Calculated properties

compound & symmetry & case & method & result \\
\hline
Ru$_3$LaB$_2$(0001) surface & P6/mmm, hexagonal & half a layer of Ru termination above LaB$_2$ & r2SCAN meta-GGA & displacement of surface ruthenium atoms away from the middle of the slab -0.31 Å \\
Zn$_3$Se$_2$S & Cc, monoclinic & sulfur-on-zinc antisite defect, Wyckoff site 4a, (x, y, z) = (0.02, 0.42, 0.01), atomic chemical potentials minimizing the defect formation energy & r²SCAN with HSE06 band edges & ΔE$_f$(q = +2) with the Fermi energy at the VBM 1.99 eV; ΔE$_f$(q = +1) with the Fermi energy at the VBM 2.08 eV; ΔE$_f$(q = 0) with the Fermi energy at the VBM 2.61 eV; ΔE$_f$(q = -1) with the Fermi energy at the VBM 4.21 eV; ΔE$_f$(q = -2) with the Fermi energy at the VBM 6.05 eV \\
silver metagermanate(011) surface & P2$_1$2$_1$2$_1$, orthorhombic & half a layer of Ag termination above Ag & r2SCAN meta-GGA & calculated E$_g$(surface) 0.43 eV \\
antiperovskite Ca$_3$GeN(110) surface & - & half a layer of Ca termination above CaGeN & r2SCAN meta-GGA & displacement of surface calcium atoms away from the middle of the slab -0.46 Å \\
cinnabar-type mercury(II) selenide & - & mercury-on-selenium antisite defect & r²SCAN+rVV10 with HSE06 band edges & emission linewidth at 300 K for hole capture by the +1 charge state 0.31 eV \\
KCuZrSe3 & Cmcm & K on Cu's site, in the growth that favours it most & r²SCAN with HSE06 band edges & formation energy with the Fermi level at midgap 3.14 eV \\
HfO$_{0.513}$S$_{1.487}$ & P$\bar{3}$m1, trigonal & random alloy & HSE06 hybrid DFT & calculated band gap in the presence of spin-orbit coupling 2.43 eV \\
TaLi$_5$O$_5$ & C2/m, monoclinic & lithium vacancy, Wyckoff position 2a (0, 0, 0) & r²SCAN with HSE06 band edges & photoluminescence linewidth at 300 K for recombination of a conduction-band electron with the defect in charge state 0 0.78 eV \\